Calculated properties

PET-MAD-S 1.6 (machine-learned potential) run on Föppl-structure lithium peroxide, -4.5% isotropic strain within the (10-10) plane finished: energy difference ΔE with respect to the unstrained lattice = 21.89 meV/atom, average in-plane stress (tensile positive) = -10.81 GPa
DFT-PBEsol run on NaCu2InTiSe4 (P-42m) finished: CBM effective mass = 0.59 m₀
DFT-HSE06 run on CuAgCdSiSe2Te2 (#5) finished: ρ = 5.578 g cm⁻³, mean nearest-neighbour distance = 2.478 Å, lattice parameter a = 8.478 Å, length of lattice vector b = 11.76 Å, cell parameter along the c axis = 6.018 Å, ∠(a, c) of the conventional cell = 134.0 degrees
r2SCAN-L run on Hf3ZrC2S2 (P-6m2), P-6m2 order with 20% unlike pairs (remark: doubtful: it includes the strain energy of another functional's geometry) finished: ΔE_f = -1.48 eV atom⁻¹
HSE06+D3(BJ) run on C2H6N10S2 (#2), P = 1.5 GPa finished: calculated band-gap energy = 3.34 eV
DFT-HSE06 run on Hf6CN2 (#162), -1.5% isotropic strain within the (10-10) plane finished: mean atomic volume = 15.5 A^3/atom
r2SCAN+D3(BJ) run on GeSbSe (#12) finished: lattice parameter a = 11.62 Å, length of lattice vector b = 4.141 Å, cell parameter along the c axis = 7.054 Å, ρ = 5.352 g cm⁻³, mean nearest-neighbour distance = 2.486 Å, ∠(a, c) of the conventional cell = 91.03 degrees
DFT-r2SCAN run on Ti2VAu (#123) finished: calculated band-gap energy = 0.00 eV